At the N12 level, a neutral Al-on-Ga antisite (site 2 of 4) in Ga4Al4P7As (P1) (32-atom cell, from the pure elements) (remark: doubtful: it includes the strain energy of another functional's geometry) shows a formation energy E_f of -0.15 eV.

At the SOGGA11 level, Ca₂SnO₄ (dicalcium stannate) (Pbam, #55) shows a calculated maximum bandgap in the neighbourhood of the Fermi energy of 3.865 eV and a calculated occupied-unoccupied gap of 3.865 eV. In experiments on it, the band gap is 5.05 eV.

According to BEEF-vdW, MoW₂Ni₃P₃ (molybdenum tungsten nickel phosphide) (Amm2, #38) has a calculated bandgap of 0.00 eV.

At the DFT-r2SCAN level, W substituting for V in Ti2VMoC4 (R3m) (1 in 4) shows a substitution energy of 0.89 eV.

According to DFT-HSE06, the (010) intermetallic Mg₂ZrIr₃ surface (Cmmm, #65) (thickness t = 13.4 Å) has a calculated bandgap of 0.00 eV.

According to DFT-r2SCAN, HfZr₃Pd₄Ge₄ (hafnium zirconium palladium germanide) (Pm, #6) has a ΔHf of -0.93 eV per atom.

At the DFT-PBEsol level, a Va_Al⁰ center (site 2 of 3) in CaAl₃Ge (calcium aluminum germanide) (P1, #1) (25-site supercell) shows an average outward relaxation of the first-neighbor shell around the defect of -0.406 angstrom and a max. displacement of host atoms of 0.654 angstrom.

At the HSEsol level, a P_V center (site 2 of 3) in Ba₅V₅O₁₄ (barium vanadium oxide) (P-3m1, #164) (1 out of 5) shows a DOS near EF (about ±0.4 eV) of 0.001 states/eV per atom, a total spin magnetic moment of the cell of 5 μ_B and a maximum site-projected spin moment of 2.057 μ_B.

According to B3LYP, a Va_Al⁰ center (site 3 of 5) in Ga₃Al₅P₄As₄ (R3m, #160) (48-site supercell) (remark: doubtful: the moment doesn't fit the electron count, so bands are partly filled on this k-mesh) has a calculated maximum bandgap in the neighbourhood of the Fermi energy of 0.865 eV, a calculated occupied-unoccupied gap of 0.000 eV, a total spin magnetic moment of the cell of 2.5 μ_B and a maximum site-projected spin moment of 0.400 μ_B.

At the DFT-r2SCAN level, a neutral Ca interstitial in CaThI6 (R-3) (32-atom cell) shows a max. displacement of host atoms of 3.248 angstrom.

At the r²SCAN+D3(BJ) level, a Sb_Ti center in 1T-titanium(IV) telluride (1 out of 9) shows a DOS near EF (about ±0.4 eV) of 0.424 states/eV per atom.

According to HISS, the (100) surface of InRhO3 (Pnma) (5.4 Å film) (remark: doubtful: it includes the strain energy of another functional's geometry) has a surface energy σ of 1.89 J/m^2.

According to DFT-r2SCAN, a Va_Se⁰ center (next to 2 Be) in MgBeSe₂ (magnesium beryllium selenide) (Cm, #8) (relative to the pure elements, supercell of 48 atoms) has a formation energy E_f of 4.41 eV.

According to optB88-vdW, the (110) intermetallic Fe₅CoPt₄ surface (Pmmm, #47) (thickness t = 8.6 Å) has a total magnetic moment per atom of 1.76 Bohr magnetons per atom.

According to HISS+SOC, intermetallic Ba₄Sr₈Mg₃In (I4mm, #107) has a DOS near EF (about ±0.4 eV) of 0.893 states/eV per atom.

At the r²SCAN+rVV10 level, ZnMoO₄ (zinc molybdenum oxide) (C2/c, #15) shows an a-axis lattice constant of 6.372 angstrom, a lattice constant b of 12.32 angstrom, a unit-cell edge length c of 4.742 angstrom, a mass density of 5.339 g/cc, a nearest-neighbor distance averaged over all atoms of 1.830 angstrom and a conventional unit cell angle β of 131.1 degrees. In the lab, ZnMoO4 (P-1) shows a density of 4.34 g/cm³.

According to r²SCAN+rVV10, a Va_Ni⁰ center (site 1 of 2) in G-phase Ti₆Ni₇Al₁₆ (relative to the pure elements, supercell of 29 atoms) (remark: doubtful: it includes the strain energy of another functional's geometry) has a formation energy E_f of 1.86 eV.

At the DFT-HSE06 level, a Ti_W center (next to 6 V and 2 W) in intermetallic V₃W₅ (Im-3m, #229) (1 out of 20) shows a substitution energy of 0.52 eV.

At the DFT-PBEsol level, Mg2NiAl3 (P63/mmc) shows an elastic constant C33 of 181.5 GPa, an elastic constant C44 of 49.00 GPa and a ν (Hill average) of 0.257.

At the DFT-PBEsol level, Ca₄Ir₂Rh₂AlGa (C2, #5) shows a DOS near EF (about ±0.4 eV) of 0.474 states/eV per atom, a Voigt–Reuss–Hill shear modulus of 39.92 GPa, an isotropic Young's modulus in the Voigt–Reuss–Hill (VRH) scheme of 104.7 GPa, a highest zone-center phonon frequency of the computed cell of 362.4 cm⁻¹, an energy of mixing ΔE_mix (reference states: Ca₂IrRhGa and Ca₂IrRhAl, both in space group Imm2) of 0.015 meV atom⁻¹ and a ν (Hill average) of 0.312.

According to HSE03, a Zn_Si center in zincblende Si₀.₅Ge₀.₅ (F-43m, #216) (1 out of 27) (remark: doubtful) has a total spin magnetic moment of the cell of 2 μ_B.

At the DFT-PBEsol level, intermetallic FeRuPd₆Ni₄ (C2/m, #12) (remark: doubtful: it relaxed to a cell whose proportions differ from the given one's by over 8%) shows a DOS near EF (about ±0.4 eV) of 1.262 states/eV per atom, a spin polarization near the Fermi level of -33.44 %, a Voigt–Reuss–Hill shear modulus of 86.31 GPa, an isotropic Young's modulus in the Voigt–Reuss–Hill (VRH) scheme of 226.9 GPa, a highest zone-center phonon frequency of the computed cell of 269.4 cm⁻¹ and a maximum site-projected spin moment of 3.257 μ_B.

At the rMS-RPBEl level, intermetallic Ba₄Ir₂AlGa (Pm, #6) shows a DOS near EF (about ±0.4 eV) of 0.916 states/eV per atom.

According to BLYP, the (100) intermetallic Hf₂Ga₂Al surface (Fdd2, #43) (thickness t = 11.6 Å) has an E_vac − EF of 3.42 eV.

According to DFT-PBEsol, a Va_La⁰ center (next to 2 As and 4 Se) in La₈As₃Se₅ (R-3m, #166) (relative to the pure elements, supercell of 32 atoms) (remark: doubtful) has a formation energy E_f of 3.18 eV.

At the BEEF-vdW level, intermetallic Co₂AgSn₄ (R-3m, #166) (remark: doubtful: it includes the strain energy of another functional's geometry) shows a ΔHf of 0.03 eV per atom.

According to rVV10, a Bi_Sb center in Hf₄SbAs₂P (P-6m2, #187) (1 out of 4) has a DOS near EF (about ±0.4 eV) of 0.302 states/eV per atom.

According to optB88-vdW, a Va_Au⁰ center (next to 4 Au and 8 Pd) in intermetallic Pd₄Au₃Al (I4/mmm, #139) (relative to the pure elements, supercell of 32 atoms) (remark: doubtful: it includes the strain energy of another functional's geometry) has a formation energy E_f of 1.24 eV.

At the MS-B86bl level, a Nb_Ti⁰ center in Ti₃Nb₃Ge₂Si (P31m, #157) (27-site supercell) shows a DOS near EF (about ±0.4 eV) of 0.793 states/eV per atom.

At the DFT-HSE06 level, In₇GaAsSb₇ (Cm, #8) shows a calculated occupied-unoccupied gap of 0.049 eV.

At the EV93 level, Ba substituting for Sr in Sr2MgPd3Ge4 (C222) (1 in 6) shows a DOS near EF (about ±0.4 eV) of 0.484 states/eV per atom.

At the PBEsol+D3 level, a Rb_Cs⁰ center in Cs₂RbGaF₆ (cesium rubidium gallium fluoride) (Fm-3m, #225) (relative to the pure elements, supercell of 40 atoms) (remark: doubtful: it includes the strain energy of another functional's geometry) shows a formation energy E_f of 0.15 eV.